Computed values

When KLaRu4P4 [P4/mmm, tetragonal] is calculated with r2SCAN, the formation energy from the elements is -0.96 eV/atom. We ran HSE06 on LiTlHPO3 [P3, trigonal] and found that its calculated bandgap energy is 5.07 eV.